DFT results

At the r2SCAN level, TlSbB$_2$O$_6$ (space group Ama2) shows a ρ of 5.62 g cm⁻³, a decomposition energy ΔE$_d$ (compound minus competing phases) of 14 meV atom⁻¹ and a cohesive energy of 5.37 eV atom⁻¹.